According to r2SCAN+rVV10, a (013)-oriented Y3Ni4Zn2 surface in Amm2 (non-spin-polarized) has an E_surf of 1.59 J/m^2.
According to r2SCAN+rVV10, Ca3YSe4 in Cmmm has a shear modulus μ of 41 GPa and a Young's modulus of 101 GPa.
According to Eliashberg theory (on r2SCAN's linear response, with PBEsol's spin-orbit correction), Ba7Au5 in C2/m has a Sommerfeld coefficient γ (r2SCAN, SOC-corrected where applicable) of 24.18 mJ/(mol K²), a r2SCAN superconducting critical temperature from the anisotropic Eliashberg equations with any spin–orbit coupling (SOC) correction applied of 0.0 K, an electron-phonon coupling strength from r²SCAN with any correction for spin-orbit interaction of 0.38, a Tc from the isotropic Eliashberg equations using r2SCAN with any SOC correction applied of 0.0 K, a λ × mean-squared phonon energy of 15.7 meV² and an Allen-Dynes logarithmic average frequency ωln (r2SCAN, any SOC correction included) of 5.1 meV.
At the DFT-r2SCAN level, YSc2N3 in P-3m1 shows a volume of 12.5 Å³ per atom.
According to DFT-r2SCAN, a (331)-oriented YFe4Al surface in F-43m has an E_surf of 1.74 J/m^2.
At the HSEsol level, Mg3ZnTe4 in I-42m shows a net magnetization of 0.00 Bohr magnetons per atom.
At the r2SCAN+DMFT at 600 K with a fixed double counting level, Mn6FeRh in P4/mmm shows a relative change in ρ at one-tenth of the assumed scattering rate of 4 %, a thermoelectric power factor S²σ of the paramagnetic phase at 600 K from DMFT of 0.0 μW/(cm K²) and a paramagnetic DMFT electronic thermal conductivity at 600 K of 12.3 W m-1 K-1.
At the r2SCAN+rVV10 level, Sb2TeBr in R-3m shows a volume of 33.8 Å³ per atom.